Task: estimate the harmonic transition-state theory on RPBE//rev-vdW-DF2 result for CH2C(CH)CH2_ads → CH2C(C)CH2_ads + H_ads on aluminum-terminated NiAl(100) (remark: an H atom lies under the surface at this top, so a lower path may exist; a much lower path may exist).
Answer: log10 of the forward rate constant in s⁻¹ (200 °C) -5.8, log10 of the forward rate constant in s⁻¹ (300 °C) -2.5, log10 of the forward rate constant in s⁻¹ (400 °C) -0.2 and log10 of the backward rate constant in s⁻¹ (300 °C, per site at unit coverages) 0.7

Task: estimate the r2SCAN + one-dimensional multiphonon theory with HSE06 coupling result for an oxygen–aluminum defect pair (O_i–Al_Zn) in IGZO [P2/m] (ordered cations, spin moment of 1 μB in the 0 charge state and 0 μB in the -1 charge state) (remark: one charge is never the lowest (negative U); depends on where the coupling is taken; such values missed their lab check badly, and real capture can be far faster).
Answer: direct multiphonon capture cross-section at 300 K (electron capture at charge 0) 6.2e-17 cm²

Q: What does HSE give for a hydrogen–boron defect pair (H_i–B_C) in cubic diamond (carbon) (spin magnetic moments of 0 and 1 μB in charge states 0 and -1, respectively) (remark: the pair isn't bound at some charges)?
A: The mass-weighted displacement ΔQ between the charge states (0/-1) is 2.47 amu^½ Å and the largest displacement of an atom between the charge states (0/-1) is 1.19 Å.

Task: estimate the RPBE + defect scattering theory result for a vacancy–carbon defect pair (v_Al–C_i) in ZrAl [Cmcm] (in a hole beside the vacant site) (remark: not checked against measurements).
Answer: residual resistivity in the dilute limit (averaged over directions) 36.9 μΩ cm per at.%

Q: What does r2SCAN+rVV10//rev-vdW-DF2 give for the reaction CH3CH2I* → CH2CH2I* + H* on Rh(111) precovered with 1.3 hfac per nm² (1.57 nm² cell, hfac: hexafluoroacetylacetonate) (remark: the same calculation in rev-vdW-DF2 missed its lab check on clean surfaces' barriers; the slab's lower magnetic state isn't used; the clean surface's cell may differ in width; further bonds break past the saddle)?
A: The energy of the transition state less that on the clean surface, both relative to the gas is 0.29 eV.

Task: estimate the r²SCAN result for an O atom (bonded to 1 In and 3 Zn; 2.94 Å from the defect) at two interstitial H from a split H2 (charge 0; as one H on metal and a hydroxyl; the metals nearest to either H are Zn at 1.7 Å, Zn at 1.8 Å, Zn at 2.2 Å, In at 2.6 Å and In at 2.8 Å) in amorphous In-Ga-Zn-O (In:Ga:Zn = 2:1:3) (remark: not checked against measurements; a learned potential made the glass; with the core hole its sign may differ).
Answer: initial-state O 1s binding-energy shift (relative to its element's mean in the defect-free film) 0.01 eV and initial-state O 1s binding-energy shift (relative to the same atom without the defect) 0.02 eV

Task: estimate the HSE06 on r2SCAN+rVV10 geometries result for a freestanding (010)-oriented Hf0.5Zr0.5O2 thin film 6 cation layers thick, cut from the ferroelectric orthorhombic Pca2_1 phase (both faces modified, each with 1 × (2 Cl replacing one O) per 27 Å² cell, Hf and Zr occupying alternate planes, polar along c) (remark: not checked against measurements; the bare film is only metastable).
Answer: energy change from the bare film (per O replaced by 2 Cl, taking up HCl and giving off H2O, negative if favorable) -1.342 eV and change in ionisation energy from the bare film (from the bulk band edge, mean of both faces) 1.19 eV

Q: What does r2SCAN on r2SCAN+rVV10 geometries give for a Cl atom (in BCl; bonded to B) of the adsorbed product of the step O-H* + O-BCl2* → (O)2BCl* + HCl (earlier: BCl3 binds at O-H and loses Cl as HCl) on hydroxylated α-Al2O3(0001), with 15.3 bridging OH per nm² (coverage 0.73 per nm²) (remark: the product may have lower forms)?
A: The adsorbate's gain of Bader electrons with the core hole (which overstates the charge transfer) is 0.19.

Task: estimate the HSE06 on r2SCAN geometries result for an O atom (bonded to 3 In and 1 Zn; 3.27 Å from the defect) at interstitial H (charge -1; as H on metal; nearest metals Zn at 1.6 Å, Zn at 2.2 Å, Zn at 2.7 Å, In at 2.8 Å and Zn at 3.0 Å) in amorphous In-Zn oxide (In:Zn = 2:1) (remark: such values missed their lab check; a learned potential made the glass; usually not the lowest form at this charge; includes a lasting rearrangement of the glass; the sign means little, as η is near 1).
Answer: quadrupole coupling C_Q of ¹⁷O -2.06 MHz

Q: What does ωB97M-V//ωB97X-D3(BJ) give for RhCl3 + SiHCl3 → Rh(SiCl3)Cl2 + HCl (silylation, gas phase)?
A: The Eckart tunneling factor at the highest transition state (100 °C) is 1, the Eckart tunneling factor at the highest transition state (200 °C) is 1, the Eckart tunneling factor at the highest transition state (300 °C) is 1 and the Eckart tunneling factor at the highest transition state (400 °C) is 1.

Task: estimate the r²SCAN result for a Ga atom (bonded to 4 O; 3.92 Å from the defect) at interstitial H (charge -1; as a hydroxyl; nearest metals Zn at 2.4 Å, Zn at 2.4 Å, Zn at 2.6 Å, Zn at 2.7 Å and Zn at 3.2 Å) in amorphous Ga-Zn oxide (Ga:Zn = 1:1) (remark: not checked against measurements; a learned potential made the glass; metals trap two of the electrons; includes a lasting rearrangement of the glass; without the cell's charged background, about 0.2 eV higher per unit of positive charge; with the core hole its sign may differ).
Answer: initial-state Ga 1s binding-energy shift (relative to its element's mean in the defect-free film) -0.40 eV and initial-state Ga 1s binding-energy shift (relative to the same atom without the defect) 0.23 eV

Task: estimate the PBEsol on HSE06 geometries result for interstitial Ag in 4H-SiC [P63mc] (4H polytype, charge 0, spin 1/2, about Cs symmetry, nucleus: C with 4 Si at 1.87 to 1.96 Å and 1 Ag at 2.30 Å, 1.96 Å from the atom with the most spin, mean of 2 alike) (remark: this charge is never the stable one).
Answer: isotropic ¹³C hyperfine coupling a 24.2 MHz, axial ¹³C hyperfine coupling b (A∥ = a + 2b) 3.17 MHz and net spin on the atom (in its Voronoi cell) 0.038 electrons